[HSE] silicon, interstitial yttrium (Yᵢ), charge +2, spin 1/2, about C3v symmetry, nucleus: Si with 4 Si at 2.35 to 2.36 Å, 4.55 Å from the atom with the most spin, mean of 3 alike (remark: the isotropic part lacks core polarization): isotropic ²⁹Si hyperfine coupling a = -21.2 MHz, axial ²⁹Si hyperfine coupling b (A∥ = a + 2b) = -0.33 MHz
[HSE] beta-silicon nitride, substitutional gallium on the silicon site (Ga_Si), charge 0, spin 1/2, about Cs symmetry, nucleus: Si with 4 N at 1.69 to 1.75 Å, 4.45 Å from the atom with the most spin, mean of 2 alike (remark: the isotropic part lacks core polarization): isotropic ²⁹Si hyperfine coupling a = 1.28 MHz, axial ²⁹Si hyperfine coupling b (A∥ = a + 2b) = -0.13 MHz